DFT results

| Formula | Symmetry | Case | Theory | Remark | Result |
|---|---|---|---|---|---|
| wolfram | Im3̄m | Zn randomly substituted for W, 6.0 defects per 100 lattice sites | r2SCAN on PBEsol geometries | - | N(EF) 0.42 states/(eV atom) |
| scandium monosilicide | Cmcm | anti-site disordering, S_LRO = 0.75, versus 1 for the ordered crystal and 0 for random site occupancy | PBEsol | the lattice partly rebuilt itself on relaxing; a cell changed shape, which a film might not allow; not fully relaxed | N(EF) 0.65 states/(eV atom); excess energy per atom over the defect-free crystal 0.284 eV per atom |
| Al1 Pt1 | P2₁3 | unsupported (100) film with a thickness of 4.88 nm, made, 40-atomic-layer slab, Al/Pt termination on both sides, each cut 0.92 Å above the adjacent Al/Pt layer | RPBE on rescaled r2SCAN geometries | - | N(EF) 0.156 states/(eV atom) |
| vanadium disilicide | P6₂22 | vacancies created by randomly removing Si atoms, starting from ferromagnetic order, with defects on 18% of silicon positions, or 12.2 out of 100 sites in the crystal | r2SCAN on PBEsol geometries | the lattice partly rebuilt itself on relaxing; a cell changed shape, which a film might not allow; this functional tends to overestimate metals' moments | N(EF) 0.52 states/(eV atom) |
| Cu2Al3 | P-3m1 | free-standing 1.06 nm diameter [2-1-10] nanowire, 25 atoms per repeat, as Al15Cu10 | r2SCAN | magnetic here, unlike the bulk, perhaps spuriously; not relaxed again in its lowest spin state; another spin state competes | N(EF) 0.322 states/(eV atom) |
| non-crystalline Ni₄₅Al₃₀N₂₅ | - | rapid quench from the liquid, moments initialised ferromagnetically | LDA on PBEsol geometries | its elements have begun to separate, so it may depend on the cell's size; a learned potential made the glass | DOS at the Fermi level 0.53 states/(eV atom) |
| Al1 Os1 | Pm3̄m | freestanding NW (wire axis ∥ [110], D = 0.45 nm), wire stoichiometry Al₃Os₂, 5 atoms in the 1D unit cell | RPBE on rescaled r2SCAN geometries | partly reconstructed from the ideal cut | N(EF) 1.03 states/(eV atom) |
| RuAl | Pm-3m | free-standing 0.44 nm diameter [111] nanowire, 6 atoms per repeat, as Al3Ru3 | PBEsol on rescaled r2SCAN geometries | - | N(EF) 0.677 states/(eV atom) |
| Al3Ni | Pnma | randomly placed Al vacancies, 6.2 per 100 lattice sites, or 8% of the Al sites | LDA on PBEsol geometries | the lattice partly rebuilt itself on relaxing; a cell changed shape, which a film might not allow; not fully relaxed | N(EF) 0.31 states/(eV atom) |
| ditantalum silicide | I4/mcm | freestanding NW (wire axis ∥ [001], D = 0.98 nm), wire stoichiometry Ta₁₆Si₈, 24 atoms in the 1D unit cell | PBEsol + non-self-consistent spin-orbit coupling on rescaled r2SCAN geometries | partly reconstructed from the ideal cut; functionals differ widely on its moments; run without spin, though it may be magnetic | N(EF) 1.11 states/(eV atom) |
| Nb3Al | Pm-3n | free-standing 0.42 nm diameter [100] nanowire, 4 atoms per repeat, as AlNb3 | PBEsol + non-self-consistent spin-orbit coupling on rescaled r2SCAN geometries | - | broadened density of states at the Fermi level (EF in the band gap) 0.0021 states/(eV atom) |
| molybdenum | Im3̄m | Sn randomly substituted for Mo, 3.0 defects per 100 lattice sites | LDA on PBEsol geometries | - | N(EF) 0.57 states/(eV atom) |